DFT results

According to WC, HfSe₂ (space group #62) (remark: doubtful: the gap is so narrow that the bands may be crossed or inverted) has a computed band gap of 0.1 eV. In experiments on HfSe2 (P-3m1), the band gap is 1.1 eV. At the hybrid DFT (HSE06) level, MoV₂O₈ (space group #35) (-1% biaxial strain in the (010) plane) shows a computed band gap of 2.0 eV. According to HSEsol, GaAuZr (space group #187) has a computed band gap of 0.0 eV. According to DFT (PBEsol), YbPo (space group #225) has a computed band gap of 0.0 eV. According to hybrid DFT (HSE06), GaCoW₄S₈ (space group #216) (on the lattice of Cr4CoGaS8) has a computed band gap of 0.0 eV. According to HSE03, Pt2FeCo (space group Imm2) has a computed band gap of 0.0 eV. At the hybrid DFT (HSE06) level, MnCa₂I₆ (space group #162) (at 0.5 GPa) shows a computed band gap of 4.1 eV. At the hybrid DFT (HSE06) level, Cs2Rb2TeSe (space group C2/c) (Imma order) shows a computed band gap of 2.6 eV. According to TM, PbS (space group #139) has a computed band gap of 0.4 eV. As measured, PbS (Fm-3m) has a band gap of 0.41 eV (bulk). According to MGGAC, AlGa₄InP₆ (space group #25) (+3% uniaxial strain along [001], other dimensions held) has a computed band gap of 2.1 eV. According to N12, CClF3 (space group Cmc21) (at 4 GPa) has a computed band gap of 7.0 eV. According to hybrid DFT (HSE06), In2AlP2As (space group Cm) (on the lattice of In2GaP2As) has a computed band gap of 1.7 eV.